According to PET-OMAD-S (machine-learned potential), MoSiC2 [Amm2] (Pm order with 67% unlike pairs) has a ΔE relative to the R3m configuration of 100.6 meV atom⁻¹.